Computed values

With DFT-HSE06, we obtain for Al on Hf's site next to Al on Hf's site in monoclinic HfO2 in P21/c (charge -1, spin 1/2, about C1 symmetry, nucleus: O with 1 Al at 1.95 Å and 2 Hf at 2.01 to 2.03 Å, 2.54 Å from the atom with the most spin) (remark: this charge is never the stable one) a smallest-magnitude principal value of the ¹⁷O hyperfine tensor of 0.04 MHz, a ¹⁷O principal hyperfine coupling constant (middle by magnitude) of -0.10 MHz, a ¹⁷O principal hyperfine coupling constant (largest in magnitude) of -18.3 MHz and a core contribution to the ¹⁷O Fermi contact term of 4.83 MHz.